{"compound": "TaNb2Sn", "space_group": "#63", "method": "r2SCAN", "modulus of elasticity in shear [GPa]": 58, "Young modulus [GPa]": 157}
{"compound": "HoScNi", "space_group": "#62", "method": "r2SCAN", "modulus of elasticity in shear [GPa]": 21, "Young modulus [GPa]": 57}